1. amorphous SiOCN with 11% H (modelled as Si40O40N18C10H14), one NO molecule: r2SCAN+rVV10 (remark: not checked against measurements; the glass is a bond-switching model; the search can miss sites where the gas takes an electron or reacts; in some cells the top is approximate, as no saddle converged, or the gas only turns or shifts at the saddle) barrier to permeation (highest point of the easiest path through the glass, relative to the free gas, median over 5 cells) 0.38 eV, barrier to permeation with zero-point energy (highest point of the easiest path through the glass, relative to the free gas, median over 5 cells) 0.43 eV, barrier to diffusion (highest point of the easiest path through the glass, relative to the lowest site, median over 5 cells) 0.76 eV, barrier to diffusion with zero-point energy (highest point of the easiest path through the glass, relative to the lowest site, median over 5 cells) 0.78 eV
2. single Cr atom on free-standing monolayer 1H-WS₂ with one S of the top layer substituted by O, transition-state structure for through-plane migration across the sheet: r2SCAN+rVV10 (remark: the path crosses beside the opening) height above the sheet's mid-plane -0.64 Å, Bader charge of Cr 0.83 e, Hirshfeld moment of Cr 0.34 μB, net spin moment 0 μB, shortest Cr-S distance 2.18 Å, shortest Cr-W distance 2.21 Å
3. gas-phase reaction InH2(NH2) → InH(NH2) + H: a collision-limit estimate on ωB97M(2)//PBE0-D3(BJ) (remark: not checked against measurements) log10 of an upper bound on the high-pressure rate constant in s⁻¹ (200 °C) -16.8, log10 of an upper bound on the high-pressure rate constant in s⁻¹ (300 °C) -11.0, log10 of an upper bound on the high-pressure rate constant in s⁻¹ (400 °C) -6.9
4. single gas-phase pair of neutral P and Ag atoms, lowest-energy state found, zero impact parameter, as a function of c.m. collision energy: scalar-relativistic MP2 (remark: not checked against measurements) distance of closest approach (at 1 eV) 1.779 Å, distance of closest approach (at 3 eV) 1.673 Å, distance of closest approach (at 10 eV) 1.485 Å, distance of closest approach (at 30 eV) 1.263 Å, distance of closest approach (at 100 eV) 1.008 Å, distance of closest approach (at 300 eV) 0.788 Å
5. amorphous In-Ga-Zn oxide (In:Ga:Zn = 5:1:6), O atom (bonded to 2 In, 1 Ga and 1 Zn; 3.40 Å from the defect) at interstitial H (charge +1; as a hydroxyl; nearest metals Zn at 2.4 Å, Zn at 2.5 Å, In at 2.5 Å, Zn at 2.5 Å and Ga at 2.6 Å): LAK on r2SCAN geometries (remark: such values missed their lab check; a learned potential made the glass) quadrupole coupling C_Q of ¹⁷O 2.54 MHz
6. the reaction CH3CO* → CH3* + CO* on Pt(111): RPBE//rev-vdW-DF2 activation barrier from the adsorbed reactant 1.35 eV
7. a-InGaZnO (In:Ga:Zn = 1:2:1), Ga atom (bonded to 4 O at 1.83 to 1.89 Å), defect-free, melt-quenched sample 3: HSE06 on r2SCAN geometries (remark: such values missed their lab check; a learned potential made the glass) quadrupole coupling C_Q of ⁷¹Ga 19.3 MHz
8. ZrO₂ in the tetragonal P42/nmc structure with Mn replacing 9.38% of the cations, charge-balanced by vacancies on 4.69% of the O sites, no applied stress, one SQS realization with cell contents Zr₂₉Mn₃O₆₁: LDA (remark: the same calculation in r2SCAN+rVV10 missed its lab check; a more distorted form of the stress-free polar phase is lower; an electronic state is unsure) energy relative to the polar Pca21 phase -48.0 meV per formula unit
9. amorphous ternary oxide containing gallium and zinc in a mole ratio of 2 to 1, O atom (bonded to 2 Ga and 1 Zn at 1.83 to 2.16 Å), defect-free, melt-quenched sample 1: r2SCAN with semicore states (remark: such values missed their lab check; a learned potential made the glass) quadrupole coupling C_Q of ¹⁷O 3.75 MHz
10. aqueous reaction H13FSi9 (SMILES F[Si]12[SiH2][SiH]3[SiH2][SiH]([SiH2][SiH]1[SiH2]3)[SiH2]2) + H2O2 → H13FOSi9 (SMILES F[Si]12O[SiH]3[SiH2][SiH]([SiH2][SiH]([SiH2]3)[SiH2]1)[SiH2]2) + H2O, 1 mol dm⁻³ in pure water, undissociated forms, no explicit solvent: DLPNO-CCSD(T)/CBS//B3LYP-D4 plus ωB97M-V/SMD solvation (remark: checked against only a few measurements) Gibbs energy of reaction at 25 °C -512.7 kJ/mol
11. the reaction Al(CH3CH(CH2)CH3)3Cl* → Al(CH3CH(CH2)CH3)3* + Cl* on Al/Co-terminated CoAl(110): optB88-vdW//rev-vdW-DF2 (remark: the same calculation in rev-vdW-DF2 missed its lab check; the program warned about an electronic state; the barrier may be too low, as DFT didn't follow the whole path) activation barrier from the adsorbed reactant 0.28 eV
12. selenium-doped InAs (F-43m) with a dopant concentration of 5.6×10²⁰ atoms/cm³ (3.12% of the arsenic replaced), periodically repeated neutral impurity, at the pure host's r2SCAN+rVV10 lattice constants, SOC not included: TASK on r2SCAN geometries (remark: the same calculation in HSE06 missed its lab check) calculated change in the band gap on doping (between the host-like band edges) -0.014 eV
13. amorphous InGaZnO4, In atom (bonded to 5 O and 1 H; to 6 O without the defect; 1.97 Å from the defect) at an O vacancy holding one H (charge +1; as H on metal; the missing O was bonded to 1 In and 2 Ga; nearest metals Ga at 1.9 Å, Ga at 2.1 Å, In at 2.3 Å, Zn at 2.8 Å and Zn at 3.1 Å): r²SCAN (remark: not checked against measurements; a learned potential made the glass; includes a lasting rearrangement of the glass; without the cell's charged background, about 0.2 eV higher per unit of positive charge; with the core hole its sign may differ) initial-state In 1s binding-energy shift (relative to its element's mean in the defect-free film) 0.35 eV, initial-state In 1s binding-energy shift (relative to the same atom without the defect) 0.32 eV
14. reaction MoO2(acac)2(g) + CH3CH(CH3)OH(g) → Mo(s) + CH3C(CH3)O(g) + 4 CH3CHO(g) + 2 CO(g), acac: acetylacetonate: rev-vdW-DF2 (remark: this method missed its lab check, putting depositions too far uphill) electronic reaction energy 6.16 eV, reaction free energy with each gas at 1 bar (200 °C) 1.55 eV, reaction free energy with each gas at 1 bar (300 °C) 0.69 eV, reaction free energy with each gas at 1 bar (400 °C) -0.16 eV
15. Ge_2Si≡Ge• near SiO₂ on relaxed Si₀.₂₅Ge₀.₇₅(001), 0.5 Å into the Si0.25Ge0.75 from interface 2, total charge 0, reaction: Ge• + H2 → Ge-H + H: HISS (remark: one path at one site in one model; the released atom ends up bonded, not free; the same calculation in HSE06 missed its lab check) energy of the transition state relative to the neutral dangling bond alone and H2 in the gas 1.18 eV, energy of the final state relative to the neutral dangling bond alone and H2 in the gas -0.07 eV, reaction energy from separated reactants to separated products 1.17 eV
16. interstitial Cl in amorphous In-Zn oxide (In:Zn = 5:1), at a site where it rests at charge -1 as a chloride ion, with Cl bonded to In at 2.48 Å, Zn at 2.78 Å, In at 2.83 Å, Fermi level at the conduction band minimum, against ½Cl2: DD-PBE0 (remark: a learned potential made the glass; not checked against measurements; one site in one model) formation energy (charge -1) -1.38 eV